Calculated properties

formula & method & remark & ΔEf (vs. CH4(g), H2O(g), H2(g)) [eV] \\
\hline
CH2C(C)O/Ru(10-15) & r²SCAN+rVV10//rev-vdW-DF2 & the same calculation in rev-vdW-DF2 missed its lab check & 2.19 \\